Crystal & System & Functional & Remark & Result \\
\hline
low quartz (silica) & Mg at the Si position (MgSi), charge -1, spin 1/2, about C1 symmetry, nucleus: Si with 4 O at 1.60 to 1.65 Å, 1.65 Å from the atom with the most spin & HSE06 & HSE06, which gave the structure, may spread the hole too far & net spin on the atom (in its Voronoi cell) -0.004 electrons; net s spin on the atom (in its PAW sphere) -0.004 electrons; net p spin on the atom (in its PAW sphere) -0.008 electrons; net d spin on the atom (in its PAW sphere) 0.003 electrons \\
InGaZnO$_{4}$ in the amorphous state & O atom (of a hydroxyl; neighbours Ga at 1.96 Å (which has 4 O), Zn at 2.03 Å (4 O), In at 2.48 Å (5 O); H at 0.983 Å; 0.98 Å from the defect) at interstitial H (charge -1; as a hydroxyl; nearest metals Zn at 2.3 Å, Ga at 2.4 Å, Zn at 2.6 Å, Ga at 2.7 Å and Zn at 2.7 Å) & r²SCAN ΔSCF & a learned potential made the glass; the structure isn't a minimum in HSE06; it may ionize in a larger cell; metals trap two of the electrons, and in HSE06 such forms are almost never as stable as charge +1; includes a lasting rearrangement of the glass; without the cell's charged background, about 0.2 eV higher per unit of positive charge & core-level O 1s binding-energy shift (relative to its element's mean in the defect-free film) 1.59 eV \\